Computed values

| Compound | Space group | Case | Theory | Remark | Solution energy at the highest saddle point, relative to bulk Si [eV] |
|---|---|---|---|---|---|
| W (wolfram) | Pm-3n, #223 | diffusion of interstitial silicon | optB86b-vdW on r2SCAN geometries | not checked against measurements | 5.28 |